Computed values

Calculations on K migration by the vacancy mechanism in TaN (P-6m2) (on Ta's site, paired with a vacancy of Ta) with PBEsol on r2SCAN geometries (remark: not checked against measurements; a structure wasn't relaxed in its final electronic state) yield an impurity–vacancy binding energy (positive if attractive) of 1.00 eV.
Calculations on boron at the aluminum position neighboring zirconium at the aluminum position in w-AlN (in its lowest form at each charge) with HSE06 (remark: not checked against measurements) yield a lowest principal elastic dipole moment at charge -1 and EF = Ev (positive sign: defect expands the lattice) of -4.2 eV, a median eigenvalue of Pij for q = -1 and EF = Ev (positive = lattice expansion) of 5.0 eV and an elastic dipole tensor, max. principal value (q = -1, EF at VBM, > 0 for expansion) of 19.4 eV.
Calculations on Mo2C (Pbcn) (ζ-Fe2N-type structure, axes a < c < b, in tension along [010], other stresses relaxed) with PBEsol (remark: past the first instability in r2SCAN) yield a σ_true at 27.5% tensile strain of 36.5 GPa, a σ_true at 30% tensile strain of 36.5 GPa, a σ_true at 32.5% tensile strain of 37.0 GPa, a σ_true at 35% tensile strain of 37.9 GPa, a σ_true at 37.5% tensile strain of 38.4 GPa and a σ_true at 40% tensile strain of 38.3 GPa.
With rev-vdW-DF2, we obtain for the band of the bend of OH bonded to Si (mixed with the Si-O stretch of OH bonded to Si; motion of the slab's own bonds; one mode per cell) at the reacting site after the step O-Hf(C5H5)(NMe2)2* → O-HfH(C5H5)(NMe2)* + MeN=CH2 (earlier: HfCp(NMe2)3 binds at O-H and loses NMe2 as HNMe2) on α-cristobalite SiO2(101) surface with 4.9 single silanol groups per nm² (1.6 nm² cell) (remark: not checked against measurements; the product may have lower forms) a per-cell infrared absorption intensity for light polarized normal to the surface of 0.1 km/mol.
Calculations on substitutional magnesium neighboring substitutional tin in cubic diamond (C) (charge +1, spin 1/2, about Cs symmetry, nucleus: C with 4 C at 1.53 to 1.54 Å, 2.37 Å from the atom with the most spin, mean of 2 alike) with HSE06 yield an isotropic ¹³C hyperfine coupling constant of 8.57 MHz, a ¹³C anisotropic hyperfine parameter b (A∥ = a + 2b) of 2.31 MHz, a net spin within the atom's Voronoi cell of 0.016 electrons, a s-orbital spin population in the atom's PAW sphere of 0.002 electrons and a p-orbital spin population in the atom's PAW sphere of 0.011 electrons.
With r2SCAN+rVV10, we obtain for the ligand transfer F* + Si(CH3)4 → CH3* + SiF(CH3)3, which hands CH3 to a top In atom (originally bonded to 3 O and 3 F) on fluorinated bixbyite In2O3(111) with 3.4 F/nm² (1.78 nm² cell) (remark: this method missed its lab check on barriers; the reagent may bind far more strongly at the surface's O) an intrinsic barrier from the adsorbed state of 1.64 eV and an overall activation barrier including product desorption (maximum energy increase from any state to a subsequent one) of 1.64 eV.
With r²SCAN, we obtain for Hf diffusion along the Σ5 (310)[001] symmetric tilt grain boundary in fcc Rh (remark: this method missed its lab check) a ΔE_sub of Hf relative to the most stable Hf state there of 0.00 eV, a relative energy of the substitutional Hf–vacancy pair on Rh sites, referenced to the most stable Hf state there of 1.24 eV and an energy of the Hf interstitial/interstitialcy relative to the lowest-energy Hf configuration there of 0.84 eV.
Calculations on SiClOCH3(ads) → SiOCH3(ads) + Cl(ads) on HfSi(210) (Si termination, b < c < a setting) with rev-vdW-DF2 yield a d(Si–Cl) at the transition state for the bond being cleaved of 2.68 Å, a TS imaginary mode frequency with a frozen slab (absolute value) of 71 cm-1, a net QTAIM charge on the adsorbate in the transition state of -0.80 e and a ZPE correction to Ea,fwd of -0.02 eV.
Calculations on a Zn atom (with a share of the trapped electrons; neighbours O at 1.92, 1.95 and 2.29 Å; nearest metal Zn at 2.43 Å; 2.55 Å from the defect) at interstitial H (charge -1; as a hydroxyl; nearest metals Zn at 2.4 Å, Zn at 2.4 Å, Zn at 2.5 Å, Zn at 2.6 Å and Zn at 2.6 Å) in amorphous In-Zn oxide (In:Zn = 1:5) with r²SCAN (remark: not checked against measurements; a learned potential made the glass; it may ionize in a larger cell; metals trap two of the electrons, and in HSE06 such forms are almost never as stable as charge +1; includes a lasting rearrangement of the glass; without the cell's charged background, about 0.2 eV higher per unit of positive charge; with the core hole its sign may differ) yield an initial-state ΔBE(Zn 1s) vs. the Zn mean in the defect-free film of 0.74 eV and an initial-state ΔBE(Zn 1s) vs. the same atom without the defect of 0.86 eV.
With rev-vdW-DF2, we obtain for the reaction Al(Me-amd)(CH3)* → Al(CH3)* + Me-amd* on Co(0001) (Me-amd: N,N'-dimethylacetamidinate) (remark: this method missed its lab check) a forward barrier Ea,fwd, referenced to the adsorbed reactant of 0.33 eV.
With DD-r2SCAN, we obtain for beryllium at the gallium position neighboring fluorine at the nitrogen position in hexagonal GaN (net spin 1 μB at charge 0 and 0 μB at charge -1) (remark: one charge is never the lowest (negative U); from an extrapolated curve; such barriers missed their lab check, and real ones can be far lower) a classical hole capture barrier at charge -1 from the configuration coordinate diagram of 1.06 eV.
With HSE06, we obtain for an O atom (bonded to 2 Si at 1.62 to 1.69 Å with an angle of 140°; 3.4 Å from the defect's centre; 1.0 Å into the amorphous SiO2 from the Si/SiO2 interface at the channel's upper face) at a Si dangling bond (backed by three Si) (charge -1; 0.2 Å into the Si from the Si/SiO2 interface at the channel's upper face) in a stack of ZrO2 on Si(001) with an interfacial SiO2 layer (remark: one small model of the interface) an oxygen partial atomic charge (IAO scheme, ground state) of -0.91 e.